DFT results

Task: estimate the optB86b-vdW result for CeZnGe [P6₃/mmc].
Answer: ΔE_f -0.6 eV atom⁻¹

Task: estimate the PBEsol result for CsErO₂ [R-3m].
Answer: ΔE_f -2.6 eV atom⁻¹

Task: estimate the mBEEF result for Sn₂Te [Cmcm] (remark: doubtful: it includes the strain energy of another functional's geometry).
Answer: ΔE_f 0.0 eV atom⁻¹

Task: estimate the PET-OMat-S (machine-learned potential) result for Nb9Cu [Cmmm].
Answer: ΔE_f 0.0 eV atom⁻¹

Q: What does PET-MAD-S 1.6 (machine-learned potential) give for ZrV3Rh12 [Im-3m]?
A: The ΔE_f is -0.5 eV atom⁻¹.

Task: estimate the r2SCAN+D3(BJ) result for Mg2CdBr6 [C2/m].
Answer: ΔE_f -1.7 eV atom⁻¹

Task: estimate the SCAN+rVV10 result for lead orthosilicate (Pb₂SiO₄) [Pnma] (remark: doubtful: it includes the strain energy of another functional's geometry).
Answer: ΔE_f -2.1 eV atom⁻¹
Experiment gives Pb2SiO4 (phase not stated) a formation enthalpy of -312.7 kcal/mol (298 K).

Task: estimate the HSE06 result for UNiC₂ [P4/nmm] (remark: doubtful).
Answer: ΔE_f -0.3 eV atom⁻¹